We ran r2SCAN+rVV10 on a neutral Pt-on-Nb antisite in HfNbPtS6 (P3m1) (36-atom cell, from the pure elements) and found that its formation enthalpy is 2.98 eV.

We ran vdW-DF3-opt2 on Re2SSe2Te (P-1) and found that its calculated bandgap is 0.82 eV.